Calculated properties

kesterite-type copper zinc tin selenide (1 0 1) surface by r2SCAN (remark: on the Cu side of (101), next to Cu) => r²SCAN barrier height E_b for dissociative chemisorption of gaseous H2 0.827 eV, DFT-r2SCAN energy of side-by-side H2 dissociation products 0.75 eV, DFT-r2SCAN transition-state energy for bond cleavage in H2 0.83 eV
LiMg2Ga (Fm-3m), (110) surface by r2SCAN (remark: on (110), nearest to Ga and Li) => r²SCAN barrier height E_b for dissociative chemisorption of gaseous H2 0.749 eV, DFT-r2SCAN transition-state energy for bond cleavage in H2 0.75 eV
Hg3TeS2 (0 1 0) surface (Cc, monoclinic) by r2SCAN (remark: on (010), next to Hg and S) => r²SCAN barrier height E_b for dissociative chemisorption of gaseous H2 1.027 eV, DFT-r2SCAN energy of side-by-side H2 dissociation products 0.47 eV, DFT-r2SCAN transition-state energy for bond cleavage in H2 1.03 eV
Hf3Si2 (2 1 1) surface (P4/mbm, tetragonal) by the study of a molecule's splitting in DFT (r2SCAN, on a path from the gas that only a learned potential relaxed) (remark: on (211)) => r²SCAN barrier height E_b for dissociative chemisorption of gaseous H2 0 eV
rock-salt LaP (Fm-3m), (100) surface by r2SCAN (remark: on (100), next to La and P) => r²SCAN barrier height E_b for dissociative chemisorption of gaseous H2 0.976 eV, r2SCAN H2* dissociation barrier 1.06 eV, DFT-r2SCAN transition-state energy for bond cleavage in H2 0.98 eV, DFT-r2SCAN energy of side-by-side H2 dissociation products 0.95 eV
SrSc4Pd5 (0 0 1) surface (P4/mmm, tetragonal) by r2SCAN (remark: on (001), nearest to Pd and Sr) => r²SCAN barrier height E_b for dissociative chemisorption of gaseous H2 0.115 eV, DFT-r2SCAN transition-state energy for bond cleavage in H2 0.12 eV
Sb2TeSe2 (11-20) surface (R3m, rhombohedral) by r2SCAN (remark: on (11−20), next to Sb and Se) => r²SCAN barrier height E_b for dissociative chemisorption of gaseous H2 0.984 eV, DFT-r2SCAN transition-state energy for bond cleavage in H2 0.98 eV
BaGaAlTe4 (1 0 0) surface (P4/nbm, tetragonal) by r2SCAN (remark: on (100), nearest to Al) => r²SCAN barrier height E_b for dissociative chemisorption of gaseous H2 1.423 eV